When ordered Mg0.5Cd0.5S0.5Se0.5 [#156] (-0.8% biaxial strain in the (10-10) plane) is calculated with DFT-PBE, the lowest zone-center optical phonon frequency (negative if imaginary) is 56.75 cm^-1, the mean electronic dielectric constant ε∞ is 5.447 and the static refractive index n(0) averaged over directions is 2.334. We ran PET-OMat-S (machine-learned potential) on FeCrO3 [#155] and found that its lowest zone-center optical phonon frequency (negative if imaginary) is 181.5 cm^-1.